Task: estimate the r2SCAN+rVV10 on rescaled PBEsol geometries result for the surface step with line direction [010] on the (100) plane of cubic W (space group Im-3m, No. 229) (unreconstructed, one layer high, from the vicinal (701) surface with terraces 11.1 Å wide) (remark: rough, as it depends on the slab's thickness; such dipoles came out smaller than the few measured ones).
Answer: step-edge dipole p_step per unit cell along the step (positive if the work function drops) 0.031 D

Task: estimate the RPBE on rescaled PBEsol geometries result for the open step along [11-2] on the (111) surface of Pt (space group Fm-3m) (unreconstructed, one layer high, from the vicinal (354) surface with terraces 11.1 Å wide) (remark: such dipoles came out smaller than the few measured ones).
Answer: step-edge dipole p_step per unit cell along the step (positive if the work function drops) 0.260 D